First-principles data

Compound	Symmetry	Case	Functional	Strain energy [meV per atom]	Average in-plane stress (tensile positive) [GPa]
In4AlP2Sb3	R3m	biaxially strained by +0.75% in the (0001) plane	PBEsol	1.017	0.739